Crystal & Symmetry & System & Theory & Remark & Result \\
\hline
scheelite lutetium vanadate & - & (110) biaxial strain, ε = +1.2% & GGA-PBEsol & - & strain energy E$_s$ 2.278 meV per atom; average in-plane normal stress (+ tensile, − compressive) 2.727 GPa \\
orthorhombic Si$_4$C$_3$Ge & Pmm2 & (001) biaxial strain, ε = +2% & r²SCAN & doubtful & strain energy E$_s$ 8.873 meV per atom \\